Q: What does rev-vdW-DF2 give for Pd2Zn (Pnma, orthorhombic)?
A: The shortest Pd-Pd interatomic distance is 2.714 angstrom, the nearest Pd–Zn separation is 2.581 angstrom and the shortest Zn-Zn interatomic distance is 3.261 angstrom.

Task: estimate the rev-vdW-DF2 result for Pd15P2 (R-3).
Answer: shortest Pd-Pd interatomic distance 2.667 angstrom and nearest P–Pd separation 2.263 angstrom